First-principles data

According to r2SCAN+rVV10, Sn3As4 (P-43m) has an energy separation between the two highest valence bands of 0.00 eV.
According to r2SCAN+U, perovskite potassium nickel trifluoride has a m*_DOS (electrons) of 5.0 mₑ, a conduction band effective density of states N_c at 300 K of 2.8e+20 cm^-3, an energy separation to the next conduction band of the same spin of 0.35 eV, an effective mass (holes) of 15 mₑ, a hole density-of-states effective mass of 42 mₑ and an effective DOS N_v (T = 300 K) of 6.7e+21 cm^-3.
At the DFT-r2SCAN level, Al2ZnY8 (C2/m) shows a MFA critical temperature T_c of 50 K and an asymptotic Curie temperature of 48 K.
At the DFT-r2SCAN level, ordered YAu2In0.5Ga1.5 (P-4m2) shows an atomic volume of 20.4 Å³ per atom.
At the r2SCAN+U+rVV10 level, RbCaMn2Br8 (P-3) shows an EFG V_zz (Rb) of 0.05 ×10²¹ V/m², an electric field gradient asymmetry η at the rubidium nucleus of 0.00, a Rb NQCC (absolute value) of 0.174 MHz, a max. NQR freq. (Rb) of 0.087 MHz, an EFG V_zz (Ca) of -0.60 ×10²¹ V/m² and an electric field gradient asymmetry η at the calcium nucleus of 0.00.
According to DFT-r2SCAN, NiCuAsS2 (Cmc21) has an electronic DOS at the Fermi energy of 0.40 per eV per atom.
At the DFT-r2SCAN level, Ga2PdCo (P4/mmm) shows an atomic volume of 13.1 Å³ per atom.
At the r2SCAN+U level, CoZnCa4Si4O14 (P-4) shows an electron effective mass m* of 0.49 mₑ.
According to r2SCAN+rVV10, TaAuK2Se4 (Fddd) has an enthalpy of formation of -1.01 eV atom⁻¹.
At the DFT-r2SCAN level, AuPd5As2 (Immm) shows a reflectance at a wavelength of 450 nm of 46 %, a reflectance at a wavelength of 550 nm of 56 %, a reflectance at a wavelength of 633 nm of 63 % and a reflectance at a wavelength of 650 nm of 63 %.
According to r2SCAN with spin–orbit coupling, Cr3MnNa4Se8 (R-3m) has an anisotropy constant K of 0.11 MJ/m³, an E_MAE of 0.059 meV per magnetic atom, an anisotropy field of 0.63 T, a magnetic hardness parameter κ of 0.83, a theoretical (BH)_max of 41 kJ/m³ and a spin magnetization of 0.45 T.
According to DFT-r2SCAN, Ni2Mg3Si4 (C2/m) has an average QTAIM atomic volume of Mg of 6.0 Å3, an average QTAIM atomic volume of Ni of 16.5 Å3 and an average QTAIM atomic volume of Si of 22.0 Å3.